Computed values

When LiNbRhGa (F-43m) is calculated with PET-OMat-S (machine-learned potential) (remark: without LO-TO splitting), the highest-frequency Γ mode without LO–TO splitting is 420 1/cm. When Ca2ScO3 (Immm) is calculated with DFT-PBEsol (remark: without LO-TO splitting), the highest-frequency Γ mode without LO–TO splitting is 432 1/cm. We ran MACE-MPA-0 (machine-learned potential) on Ti2TaAl3 (P2/m) (remark: without LO-TO splitting) and found that its highest-frequency Γ mode without LO–TO splitting is 297 1/cm. When NdFe2Si2 (I4/mmm) is calculated with SevenNet-l3i5 (machine-learned potential) (remark: without LO-TO splitting), the highest-frequency Γ mode without LO–TO splitting is 396 1/cm.